With r²SCAN, we obtain for Sc2FeCo5B2 (space group P4/mbm) a largest atomic moment of 3.10 μB, a magnetisation of 0.52 T, a size of the spin polarisation at Fermi level of 28 % and a lead of parallel spins over the best other order of 14 meV per magnetic atom.

Calculations on MnFeGa2 (space group P4/mmm, No. 123) with r²SCAN yield a largest atomic moment of 3.35 μB, a magnetisation of 0.00 T, a size of the spin polarisation at Fermi level of 0.00 % and a lead of parallel spins over the best other order of -88 meV per magnetic atom.

With r²SCAN, we obtain for Eu2GeS4 (space group P21) (remark: the magnetic order is undecided) a largest atomic moment of 6.84 μB, a magnetisation of 0.95 T and a lead of parallel spins over the best other order of 2 meV per magnetic atom.

With r²SCAN, we obtain for Ti3TaCo8 (space group R3m, No. 160) a largest atomic moment of 1.52 μB, a magnetisation of 0.68 T and a size of the spin polarisation at Fermi level of 3 %.

Calculations on BaGdCl5 (space group C2/c, No. 15) with r2SCAN+rVV10 (remark: the magnetic order is undecided) yield a largest atomic moment of 6.96 μB, a magnetisation of 0.46 T and a lead of parallel spins over the best other order of 0.0 meV per magnetic atom.

Calculations on Cu11Mn13O32 (space group R3) with r2SCAN+U yield a largest atomic moment of 4.19 μB, a magnetisation of 0.57 T and a lead of parallel spins over the best other order of -20 meV per magnetic atom.

Calculations on CaFeO2 (space group P-421m) with r²SCAN yield a largest atomic moment of 3.23 μB, a magnetisation of 0.00 T and a lead of parallel spins over the best other order of -102 meV per magnetic atom.

Calculations on Ti2SbO2 (space group I4/mmm) with r²SCAN yield a largest atomic moment of 0.49 μB, a magnetisation of 0.00 T, a size of the spin polarisation at Fermi level of 0.00 % and a lead of parallel spins over the best other order of -38 meV per magnetic atom.